PET-OMat-S (machine-learned potential) predicts that InGa₃Al₂N₆ (indium gallium aluminum nitride) (No. 115) has a lowest optical phonon frequency at Γ (imaginary shown as negative) of 92.66 1/cm.